{"compound": "Ti3ZnO", "space_group": "No. 63", "method": "LDA", "density of states within about 0.4 eV of the Fermi level [states/eV per atom]": 0.752}
{"compound": "La2Au3GaAl4", "space_group": "No. 115", "method": "HSE06", "density of states within about 0.4 eV of the Fermi level [states/eV per atom]": 0.363}
{"compound": "Ca7Sn2GeN2", "space_group": "Cmmm", "system": "neutral Ca vacancy (site 3 of 4), 24-atom cell, from the pure elements", "method": "optB86b-vdW", "remark": "doubtful: it includes the strain energy of another functional's geometry", "defect formation energy [eV]": 3.28}
{"compound": "Ba5P4", "space_group": "No. 64", "system": "(001) surface plane, 4.2 Å film", "method": "HSE12s", "calculated smallest direct gap [eV]": 0.813}
{"compound": "V2Pd", "space_group": "No. 227", "method": "vdW-DF3-opt1", "remark": "doubtful: the average over energy may be far from the value at the Fermi level itself, and can even change the other way", "density of states within about 0.4 eV of the Fermi level [states/eV per atom]": 0.968}
{"compound": "CuAg3TiTe4", "space_group": "No. 23", "method": "optB88-vdW", "remark": "doubtful", "mean electron mass [electron masses]": 2.27}
{"compound": "Ta3NbC2N2", "space_group": "No. 156", "system": "neutral Nb vacancy defect, 32-atom cell", "method": "PBEsol", "density of states within about 0.4 eV of the Fermi level [states/eV per atom]": 0.497}
{"compound": "AuBiAs", "space_group": "No. 198", "system": "(001) surface plane, 9.8 Å film", "method": "BEEF-vdW", "calculated band gap [eV]": 0.00}
{"compound": "LiFePb2O6", "space_group": "No. 146", "method": "SevenNet-0 (machine-learned potential)", "volume [Å³ per atom]": 12.7}
{"compound": "ReSTe", "space_group": "No. 216", "system": "substitutional Cu on the Re site, 25% Cu", "method": "HSE06", "calculated gap between filled and empty levels [eV]": 0.000}
{"compound": "ferrous pyrophosphate", "space_group": "No. 12", "system": "(010) surface plane, 4.0 Å film", "method": "HSE06", "calculated band gap [eV]": 3.51}
{"compound": "tungsten dinitride", "space_group": "No. 227", "system": "substitutional vanadium on the W site, 25% V", "method": "PBEsol", "remark": "doubtful", "calculated widest gap near the Fermi level [eV]": 0.650}